Simulation summary

When AgSnAsTe3 in P21/m, No. 11 is calculated with r2SCAN+rVV10, the average atomic basin volume of silver from Bader analysis is 20.0 Å^3, the average atomic basin volume of tin from Bader analysis is 25.8 Å^3, the average atomic basin volume of arsenic from Bader analysis is 21.5 Å^3 and the average atomic basin volume of tellurium from Bader analysis is 34.1 Å^3.

We ran r2SCAN meta-GGA on TiRuIr2 in P4/mmm, No. 123 and found that its average atomic basin volume of titanium from Bader analysis is 8.4 Å^3, its average atomic basin volume of ruthenium from Bader analysis is 14.5 Å^3 and its average atomic basin volume of iridium from Bader analysis is 16.9 Å^3.

We ran r2SCAN meta-GGA on La2PdSi2 in C2/m, No. 12 and found that its average atomic basin volume of lanthanum from Bader analysis is 23.3 Å^3, its average atomic basin volume of palladium from Bader analysis is 23.6 Å^3 and its average atomic basin volume of silicon from Bader analysis is 24.6 Å^3.

We ran r2SCAN meta-GGA on Bi3TeO7 in C2221 and found that its average atomic basin volume of bismuth from Bader analysis is 18.6 Å^3, its average atomic basin volume of tellurium from Bader analysis is 11.2 Å^3 and its average atomic basin volume of oxygen from Bader analysis is 14.5 Å^3.

When SiHTe in C2/m, No. 12 is calculated with r2SCAN+rVV10, the average atomic basin volume of silicon from Bader analysis is 14.8 Å^3, the average atomic basin volume of hydrogen from Bader analysis is 13.5 Å^3 and the average atomic basin volume of tellurium from Bader analysis is 48.5 Å^3.

We ran r2SCAN meta-GGA on YV2Ir2 in I4/mmm, No. 139 and found that its average atomic basin volume of yttrium from Bader analysis is 15.3 Å^3, its average atomic basin volume of vanadium from Bader analysis is 10.8 Å^3 and its average atomic basin volume of iridium from Bader analysis is 26.5 Å^3.

We ran r2SCAN meta-GGA on La3RhPdPtSn3 in P-6 and found that its average atomic basin volume of lanthanum from Bader analysis is 21.7 Å^3, its average atomic basin volume of rhodium from Bader analysis is 21.6 Å^3, its average atomic basin volume of palladium from Bader analysis is 24.9 Å^3, its average atomic basin volume of platinum from Bader analysis is 27.5 Å^3 and its average atomic basin volume of tin from Bader analysis is 24.6 Å^3.

When CsTl2BS3 in P21/m is calculated with r2SCAN+rVV10, the average atomic basin volume of cesium from Bader analysis is 34.8 Å^3, the average atomic basin volume of thallium from Bader analysis is 31.3 Å^3, the average atomic basin volume of boron from Bader analysis is 4.2 Å^3 and the average atomic basin volume of sulfur from Bader analysis is 30.3 Å^3.

We ran r2SCAN meta-GGA on α-quartz SiO2 and found that its average atomic basin volume of silicon from Bader analysis is 2.7 Å^3 and its average atomic basin volume of oxygen from Bader analysis is 17.6 Å^3.

We ran r2SCAN meta-GGA on Sc5HfAg4 in P4/mmm, No. 123 and found that its average atomic basin volume of scandium from Bader analysis is 12.5 Å^3, its average atomic basin volume of hafnium from Bader analysis is 32.9 Å^3 and its average atomic basin volume of silver from Bader analysis is 27.5 Å^3.

When CdZnTe2 in I-42d, No. 122 is calculated with r2SCAN+rVV10, the average atomic basin volume of cadmium from Bader analysis is 24.2 Å^3, the average atomic basin volume of zinc from Bader analysis is 17.0 Å^3 and the average atomic basin volume of tellurium from Bader analysis is 41.7 Å^3.

We ran r2SCAN+U on Sr2Fe(PO4)3 in C2/c and found that its average atomic basin volume of strontium from Bader analysis is 16.5 Å^3, its average atomic basin volume of iron from Bader analysis is 7.5 Å^3, its average atomic basin volume of phosphorus from Bader analysis is 2.9 Å^3 and its average atomic basin volume of oxygen from Bader analysis is 15.2 Å^3.

We ran r2SCAN meta-GGA on Y3CuGeSe7 in P63, No. 173 and found that its average atomic basin volume of yttrium from Bader analysis is 15.5 Å^3, its average atomic basin volume of copper from Bader analysis is 14.5 Å^3, its average atomic basin volume of germanium from Bader analysis is 14.3 Å^3 and its average atomic basin volume of selenium from Bader analysis is 29.5 Å^3.

When Y2NiCoO6 in R-3, No. 148 is calculated with r2SCAN+U, the average atomic basin volume of yttrium from Bader analysis is 12.2 Å^3, the average atomic basin volume of nickel from Bader analysis is 7.9 Å^3, the average atomic basin volume of cobalt from Bader analysis is 6.5 Å^3 and the average atomic basin volume of oxygen from Bader analysis is 11.2 Å^3.

When Y2Co4Ge3P in P4mm, No. 99 is calculated with r2SCAN meta-GGA, the average atomic basin volume of yttrium from Bader analysis is 14.6 Å^3, the average atomic basin volume of cobalt from Bader analysis is 13.0 Å^3, the average atomic basin volume of germanium from Bader analysis is 17.6 Å^3 and the average atomic basin volume of phosphorus from Bader analysis is 17.1 Å^3.

We ran r2SCAN meta-GGA on Y3Fe2Ge7 in Cmmm, No. 65 and found that its average atomic basin volume of yttrium from Bader analysis is 15.5 Å^3, its average atomic basin volume of iron from Bader analysis is 13.8 Å^3 and its average atomic basin volume of germanium from Bader analysis is 21.2 Å^3.

When ScCo2Sb in Fm-3m, No. 225 is calculated with r2SCAN meta-GGA, the average atomic basin volume of scandium from Bader analysis is 9.9 Å^3, the average atomic basin volume of cobalt from Bader analysis is 14.1 Å^3 and the average atomic basin volume of antimony from Bader analysis is 20.8 Å^3.

When Li3US4 in P2/c, No. 13 is calculated with r2SCAN meta-GGA, the average atomic basin volume of lithium from Bader analysis is 3.8 Å^3, the average atomic basin volume of uranium from Bader analysis is 18.0 Å^3 and the average atomic basin volume of sulfur from Bader analysis is 30.9 Å^3.

We ran r2SCAN meta-GGA on Ag2ZnGa8 in C2/m, No. 12 and found that its average atomic basin volume of silver from Bader analysis is 20.6 Å^3, its average atomic basin volume of zinc from Bader analysis is 14.2 Å^3 and its average atomic basin volume of gallium from Bader analysis is 18.9 Å^3.

When Sr2CoPdO6 in P-1, No. 2 is calculated with r2SCAN+U, the average atomic basin volume of strontium from Bader analysis is 15.4 Å^3, the average atomic basin volume of cobalt from Bader analysis is 7.2 Å^3, the average atomic basin volume of palladium from Bader analysis is 10.3 Å^3 and the average atomic basin volume of oxygen from Bader analysis is 11.9 Å^3.

We ran r2SCAN meta-GGA on La2Ir4CuSi3 in P-4m2, No. 115 and found that its average atomic basin volume of lanthanum from Bader analysis is 19.3 Å^3, its average atomic basin volume of iridium from Bader analysis is 22.5 Å^3, its average atomic basin volume of copper from Bader analysis is 12.2 Å^3 and its average atomic basin volume of silicon from Bader analysis is 11.7 Å^3.

We ran r2SCAN+rVV10 on Cs4K2SbAs in P-6m2, No. 187 and found that its average atomic basin volume of cesium from Bader analysis is 44.1 Å^3, its average atomic basin volume of potassium from Bader analysis is 26.9 Å^3, its average atomic basin volume of antimony from Bader analysis is 69.7 Å^3 and its average atomic basin volume of arsenic from Bader analysis is 62.0 Å^3.

When Rh3CuGa4 in I4/mmm is calculated with r2SCAN meta-GGA, the average atomic basin volume of rhodium from Bader analysis is 16.5 Å^3, the average atomic basin volume of copper from Bader analysis is 12.4 Å^3 and the average atomic basin volume of gallium from Bader analysis is 11.7 Å^3.

We ran r2SCAN meta-GGA on MgCd2(PO4)2 in P-1, No. 2 and found that its average atomic basin volume of magnesium from Bader analysis is 5.5 Å^3, its average atomic basin volume of cadmium from Bader analysis is 15.4 Å^3, its average atomic basin volume of phosphorus from Bader analysis is 2.7 Å^3 and its average atomic basin volume of oxygen from Bader analysis is 15.1 Å^3.

When YGe2 in Cmmm, No. 65 is calculated with r2SCAN meta-GGA, the average atomic basin volume of yttrium from Bader analysis is 16.1 Å^3 and the average atomic basin volume of germanium from Bader analysis is 24.0 Å^3.

We ran r2SCAN+rVV10 on ZrW2O8 in P-3m1, No. 164 and found that its average atomic basin volume of zirconium from Bader analysis is 10.1 Å^3, its average atomic basin volume of tungsten from Bader analysis is 11.3 Å^3 and its average atomic basin volume of oxygen from Bader analysis is 16.7 Å^3.

When ScZrTi2Sb2 in I4mm, No. 107 is calculated with r2SCAN meta-GGA, the average atomic basin volume of scandium from Bader analysis is 12.5 Å^3, the average atomic basin volume of zirconium from Bader analysis is 18.0 Å^3, the average atomic basin volume of titanium from Bader analysis is 14.7 Å^3 and the average atomic basin volume of antimony from Bader analysis is 32.6 Å^3.

When Hf2Ti3TaN6 in C2/m, No. 12 is calculated with r2SCAN meta-GGA, the average atomic basin volume of hafnium from Bader analysis is 10.4 Å^3, the average atomic basin volume of titanium from Bader analysis is 8.1 Å^3, the average atomic basin volume of tantalum from Bader analysis is 11.2 Å^3 and the average atomic basin volume of nitrogen from Bader analysis is 11.5 Å^3.

We ran r2SCAN meta-GGA on Sc4FeAg in C2/c, No. 15 and found that its average atomic basin volume of scandium from Bader analysis is 15.2 Å^3, its average atomic basin volume of iron from Bader analysis is 27.4 Å^3 and its average atomic basin volume of silver from Bader analysis is 37.5 Å^3.

We ran r2SCAN meta-GGA on LaPdPtZn2 in Imm2, No. 44 and found that its average atomic basin volume of lanthanum from Bader analysis is 21.2 Å^3, its average atomic basin volume of palladium from Bader analysis is 20.6 Å^3, its average atomic basin volume of platinum from Bader analysis is 23.5 Å^3 and its average atomic basin volume of zinc from Bader analysis is 15.4 Å^3.

We ran r2SCAN meta-GGA on BaLaCu2O5 in P4/mmm, No. 123 and found that its average atomic basin volume of barium from Bader analysis is 21.5 Å^3, its average atomic basin volume of lanthanum from Bader analysis is 17.1 Å^3, its average atomic basin volume of copper from Bader analysis is 9.5 Å^3 and its average atomic basin volume of oxygen from Bader analysis is 12.2 Å^3.

We ran r2SCAN meta-GGA on Zn2InGa8 in Cm, No. 8 and found that its average atomic basin volume of zinc from Bader analysis is 16.1 Å^3, its average atomic basin volume of indium from Bader analysis is 24.2 Å^3 and its average atomic basin volume of gallium from Bader analysis is 19.0 Å^3.